Simulation summary

Formula	Space group	Case	Method	Remark	Result
aqueous Zr–N bond cleavage by H2O in Zr(OH)₃-NHZr(OH)₃ (oxidized Zr nitride surface cluster)	-	hydrolysis in pure H₂O, 3 explicit waters in addition to the reactants	ωB97M-V/C-PCM//B3LYP-D4	this method missed its lab check; rough, as its top isn't a saddle; the metal has fewer neighbors than in many solids, so may react far more easily than its film; the metal may hold too few waters; ωB97M-V's barriers on metals are below measured ones; forms with a further bridge, which can be much lower, were left out	maximum Gibbs energy rise from the reactants or any minimum to a later transition state at 25 °C 41.3 kJ/mol; log10 of the Eyring rate constant per bond (s⁻¹) in pure water at 25 °C 5.6
adsorbate-free Ru(0001) surface	-	ordered monolayer of the phosphonic acid C8H19O3P (R-PO(OH)2 → RPO3* + H2, R = octyl), molecules packed at 3.17 per nm², 1 to a cell	BEEF-vdW on rev-vdW-DF2 geometries	not checked against measurements	reaction energy per molecule relative to the uncoated surface and gas-phase molecules (negative = favorable) -1.89 eV; Φ_bare 5.23 eV
amorphous Ga-Zn oxide (Ga:Zn = 1:5)	-	H atom (neighbours Zn at 1.81 Å (which has 3 O), Zn at 1.83 Å (2 O), Zn at 1.84 Å (3 O); nearest O at 2.83 and 2.91 Å) at an O vacancy holding one H (charge -1; as H on metal; the missing O was bonded to 4 Zn; nearest metals Zn at 1.8 Å, Zn at 1.8 Å, Zn at 2.2 Å, Zn at 2.7 Å and Zn at 3.3 Å)	r²SCAN	such values missed their lab check, which had only other elements; a learned potential made the glass; metals trap two of the electrons, and in HSE06 such forms are almost never as stable as charge +1	²H QCC (C_Q) -0.038 MHz; η_Q 0.14
diamond cubic Si	-	tellurium–hydrogen defect pair (Te_Si–Hᵢ), charge +1, C3v symmetry, local vibrational mode: the 2nd highest of 2, a bend or wag of H across its bond to Si, 2-fold degenerate	r²SCAN	-	fraction of the mode's kinetic energy localized on the defect's H atom 0.98
N at the Σ9 (221)[1-10] symmetric tilt grain boundary in fcc Ir	-	interstitial, 1.13 solute atoms per nm²	PBEsol + Landauer transport	the same calculation in r2SCAN missed its lab check on pure metals' clean boundaries; may not be converged	increase in resistance-area product over the clean boundary 0.036 fΩ m²; area-normalized resistance 0.646 fΩ m²; average probability of electron reflection 56.1 %; specific Landauer conductance (per unit area) 0.8681 ×10¹⁵ S/m²
α-Ti	-	diffusion of interstitial nitrogen, path: the lowest for long-range travel	r²SCAN	the same calculation in PBEsol missed its lab check	lowest eigenvalue of the saddle-point elastic dipole tensor relative to the orientation-averaged ground state (positive for lattice expansion) -4.7 eV; intermediate principal value of the saddle-point elastic dipole tensor relative to the orientation-averaged ground state (positive = expansive) -1.0 eV; maximum eigenvalue of the elastic dipole difference P_saddle − ⟨P_gs⟩, with ⟨ ⟩ the average over orientations (positive = expansive) 8.6 eV
gas-phase dissociative ionization e⁻ + SiEtCl → SiEt + Cl⁺ + 2 e⁻	-	-	ωB97M-V//ωB97X-D3(BJ)	not checked against measurements	thermochemical reaction threshold ΔE(0 K) 17.63 eV
polar o-Hf₀.₅Zr₀.₅O₂ with 18.8% of the cations replaced by La and 4.69% of the O sites left vacant as compensation	-	stress-free, one Hf₁₃Zr₁₃La₆O₆₁ SQS, monodomain, 1 = long axis, 3 = polarization direction with fluorite as the nonpolar reference	HSE	not checked against measurements; the polar phase is strongly distorted	piezoelectric charge constant d31 -2.5 pm/V; piezoelectric charge constant d32 -1.0 pm/V; piezoelectric charge constant d15 -4.2 pm/V; piezoelectric charge constant d24 7.4 pm/V
monoclinic HfO₂	-	diffusion of interstitial iron, path: the lowest for long-range travel within one plane, charge 0	HSE	the supercell may bias an open shell's anisotropy; not checked against measurements	∂E_m/∂ε_biax in the (001) plane, tensile strain positive -151 meV/%; strain coefficient of the migration energy under uniaxial tension along [100] -24 meV/%
CaMgSi₂O₆ glass	-	reaction Si-O + H2O → Si-OH + H-O of one molecule with one Si-O bond, at one 1.91 Å bond picked for a low product, with the attacked Si bonded to 5 O, and the leaving O to 2 Si and 1 Mg at angles of 93° and 138° to the bond, in the product	r²SCAN+rVV10	a learned potential made the glass; other bonds change too	net Bader charge of the silicon atom under attack 3.25 e; AIM charge on the departing oxygen atom -1.55 e; Bader charge of the molecule-derived O -1.46 e; net atomic charge of the transferred H from Bader analysis 0.66 e
bare wurtzite ZnO(10-10)	-	recoil ejection of O from the surface, outermost O atom with 3 O-Zn bonds to the surface, recoil along the outward surface normal, 1.34 nm² cell, 0 K	r²SCAN	-	mean length of its O-Zn bonds to the surface (before the kick) 1.89 Å; pre-recoil Bader charge Q_B of the O that receives the kick -1.22 e; average Bader charge on the bonded Zn neighbours prior to recoil 1.25 e
amorphous Ta2O5 with 4.7 OH per nm²	-	reaction Ru(tmm)(CO)3 → Ru(tmm)(CO)2* + CO (Ru(tmm)(CO)3 = tricarbonyl(trimethylenemethane)ruthenium) at a full inhibitor layer of (dimethylamino)trimethylsilane (bound by SiMe3(NMe2) + H* → SiC3H9* + C2H7N; 3.9 per nm²), less one molecule per cell,, 1.27 nm² cell	rev-vdW-DF2//r²SCAN+rVV10	not checked against measurements; one patch of a glass that a learned potential made; the slab has a lower form	ΔE_TS (vs. separated reactants) 1.74 eV; activation energy from the adsorbed state 2.21 eV; increase in TS energy caused by the inhibitor, relative to the uninhibited surface, each at its best site 0.86 eV; reaction energy from the separated reactants to the adsorbed products 1.53 eV; overall reaction energy, separated reactants to separated products 1.54 eV
cleavage of the SiHI–Cl bond in gas-phase SiHClI	-	-	PBE0-D3(BJ)//ωB97X-D3(BJ)	not checked against measurements	bond cleavage energy at 0 K 3.48 eV
one Al atom in Mo(100) (substitutional site, top surface layer)	-	-	rev-vdW-DF2	this method missed its lab check on pure metals	formation energy of substitutional Al on the Mo site (referenced to the elemental solids) -1.63 eV; energy of the impurity at this site relative to the same kind of site 4.6 Å deep (negative means more stable here) -1.53 eV
gas-phase ion-pair dissociation e⁻ + YCl₂(SH) → YCl(SH)⁺ + Cl⁻ + e⁻	-	-	CCSD(T)//ωB97X-D3(BJ)	not checked against measurements	thermochemical reaction threshold ΔE(0 K) 8.27 eV
pristine TiN(100)	-	F atom (in C4F5; bonded to C; one of 4 alike) of reacted hexafluorobutadiene (split into C4F5 (on Ti) and F (on Ti)), θ = 0.86 nm⁻²	r²SCAN ΔSCF on r²SCAN+rVV10 geometries	not checked against measurements; other products may be lower	initial-state part of the F 1s shift (relative to F bonded to C in gaseous C4F6, 1.31 Å from its heavy neighbour, after adding the adsorbate-free surface's work function) -1.84 eV
wurtzite AlN co-doped with Ca on 4.17% of cation sites and O on 4.17% of anion sites	-	fully relaxed, single Al₄₆Ca₂N₄₆O₂ SQS	GGA-PBEsol	not checked against measurements	cell length a 3.138 angstrom; c-axis lattice parameter 4.999 angstrom
Al₂O₃ on (001)-oriented Ge	-	O atom (bonded to 3 Al at 1.76 to 2.04 Å; 1.5 Å into the amorphous Al2O3 from the interface) in a stack	r²SCAN ΔSCF on HSE06 geometries	atoms' shifts narrowly missed their lab check; one small model of the interface	O 1s binding energy shift relative to the average inside the amorphous Al₂O₃ -0.98 eV
CdTe	F4̄3m, #216	[100] tensile deformation with full transverse and shear relaxation	r²SCAN	-	transverse strain perpendicular to the loading direction and to [010] at 1% tensile strain -0.4 %; transverse strain perpendicular to the loading direction and to [010] at 2.5% tensile strain -1.0 %; transverse strain perpendicular to the loading direction and to [010] at 5% tensile strain -1.9 %; transverse strain perpendicular to the loading direction and to [010] at 7.5% tensile strain -2.8 %; transverse strain perpendicular to the loading direction and to [010] at 10% tensile strain -3.7 %; transverse strain perpendicular to the loading direction and to [010] at 12.5% tensile strain -4.5 %
amorphous phase of In-Ga-Zn-O with 1:3:6 cation stoichiometry	-	Zn atom (bonded to 5 O; 2.64 Å from the defect) at interstitial H (charge -1; as a hydroxyl; nearest metals Ga at 2.3 Å, Zn at 2.4 Å, Zn at 2.5 Å, Zn at 2.6 Å and Zn at 2.6 Å)	LAK on r²SCAN geometries	such values missed their lab check; a learned potential made the glass; metals trap two of the electrons, and in HSE06 such forms are almost never as stable as charge +1; includes a lasting rearrangement of the glass; the sign means little, as η is near 1	C_Q (e²qQ/h) of ⁶⁷Zn -16.1 MHz
a shorted capacitor of polar (Pca21) Hf0.5Zr0.5O2 (001) between Ti-ended TiN(111) electrodes	-	8 cation planes thick, ordered alloy, rock-salt TiN strained to fit the film, abrupt single-domain model, polarization counted from cubic fluorite, with 1 O added for each outermost cation at its top interface, polarized away from the top interface	r²SCAN+rVV10	not checked against measurements; the film became distorted at an interface; the reference film became distorted at an interface; includes any change in the interface's reconstruction	uncorrected change in energy on oxygen uptake by the stoichiometric interface, with O₂ at 0 K as reference -5.26 eV per O added
model 2 of the a-SiO₂/a-InGaZnO₄ interface with a nearby O vacancy and added N	-	a-InGaZnO₄ side of interface 2, d = 0.5 Å	TASK	one site in one model; a metastable level in HSE06; the glass itself may hold the carrier; includes a wider rearrangement of the stack; the same calculation in HSE06 missed its lab check	(+2/+1) charge transition level above the VBM of amorphous InGaZnO₄ 0.69 eV
amorphous InGaZnO₄ containing an H_i defect	-	Fermi level at the conduction band minimum (CBM), statistics over 61 possible electron trap sites	HSE06 (relaxed in HSE06)	a learned potential made the glass	fraction of sites where charge state +1 has the lowest formation energy 100 %
gaseous BiH2⁺	-	singlet, cation of: bismuth dihydride	ωB97X-D3(BJ)	-	q_Hirshfeld(Bi) 0.98 e; q_Hirshfeld per H atom 0.01 e
Si0.5Ge0.5(100)-(2×1), with one Cl on each dimer atom, after adsorbing 13.1 O per nm²	-	reaction O(g) → O(surface), 1.23 nm² cell	HSE06//r²SCAN+rVV10	r2SCAN+rVV10 missed its lab check on metals; a rebuilt layer, which a real surface needn't reach; one random arrangement of the alloy	average ΔE of reaction over the coverage range from zero to the present coverage -6.39 eV
W(110) (clean surface)	-	reaction [CH3S]* + Hf(NMe2)4 → NMe2* + [CH3S]Hf(NMe2)3 (Hf(NMe2)4 = tetrakis(dimethylamido)hafnium) at a full inhibitor layer of methanethiol (bound by MeSH → CH3S* + ½ H2; 8.1 per nm²), less one molecule per cell,, 10 Pa gas pressure, 1.48 nm² cell	transition-state theory on rev-vdW-DF2//r²SCAN+rVV10	not checked against measurements; an inhibitor lifts off the surface, over an unknown barrier; from a constrained structure, not a true saddle; the final products' energy is unknown; the reference layer relaxed to a lower form; with estimated vibrations	base-10 logarithm of the per-site net rate in s⁻¹ at 150 °C, assuming no competing reactions -39.4; base-10 logarithm of the per-site net rate in s⁻¹ at 250 °C, assuming no competing reactions -33.2; base-10 logarithm of the per-site net rate in s⁻¹ at 350 °C, assuming no competing reactions -28.9
native oxide of tungsten, modeled as amorphous WO₃ with 4.1 OH per nm²	-	reaction MoO2Br2 → MoO2Br* + Br*, 10 Pa gas pressure, 1.46 nm² cell	transition-state theory on ωB97M-V//r²SCAN+rVV10	r2SCAN+rVV10 missed its lab check on sticking probabilities; a lower path may exist; a structure isn't fully relaxed; one patch of a glass that a learned potential made; the saddle may be that of another motion; with estimated vibrations	lg(k/s⁻¹) for the reaction starting from the adsorbed state, 250 °C 8.7
organosilicate glass (SiCOH) with one methyl group to each Si (modelled as Si22C22O33H66)	-	reaction Si-O + HBr → Si-Br + H-O of one molecule with one Si-O bond, at one 1.63 Å bond picked as typical, with the attacked Si bonded to 3 O and 1 C, and the leaving O to 2 Si at an angle of 148° to the bond	r²SCAN+rVV10	the glass is a bond-switching model	calculated zone-center band gap of the bare supercell before adding the molecule 5.89 eV; calculated Γ-point electronic gap of the cell in the initial state (molecule in place, not yet reacted) 5.87 eV; calculated Γ-point band gap of the cell at the transition state 5.05 eV; calculated Γ-point band gap of the product supercell 5.68 eV
NiSi	Pnma	N migration by the interstitial mechanism, at the highest saddle for diffusion in three dimensions, N next to 2 Si and 2 Ni	r²SCAN	-	net Bader charge of nitrogen -2.00 e; V_Bader(N) 11.0 Å^3
β-phase Si₃N₄ (0001) surface functionalized with NH₂ at 6.0 groups/nm² and NH at 6.0 groups/nm²	-	etch step (*N)2(*NH)SiCl + HF(g) + H2O(g) → (*N)2(*NH)SiF + HCl(g) + H2O(g) (HF replacing Cl, with H2O as the proton's relay), 1.50 nm² surface cell	transition-state theory on HSE06-D3(BJ)//r²SCAN+rVV10 with a ωB97M-V cluster correction	r2SCAN+rVV10 missed its lab check on barriers	decadic logarithm of the barrier-crossing rate constant in s⁻¹ from the adsorbed state at 25 °C -16.5; decadic logarithm of the barrier-crossing rate constant in s⁻¹ from the adsorbed state at 250 °C -3.8; decadic logarithm of the barrier-crossing rate constant in s⁻¹ from the adsorbed state at 600 °C 3.0
Ta(N(CH₃)₂)4/Al₃Ta(110) (Al-terminated)	-	-	rev-vdW-DF2	-	total net Bader charge summed over the adsorbate atoms -0.88 e; adsorbate-induced work function change, one adsorbate per 1.86 nm² -0.94 eV; wavenumber of the stiffest harmonic adsorbate mode 3043 cm^-1
rutile (O₂Ti)	-	fluorine–fluorine defect pair (F_O–F_O), net charge +2 e	r²SCAN	-	average partial charge from Bader analysis of 4 oxygen atoms 4.5 Å away from the defect center -1.14 e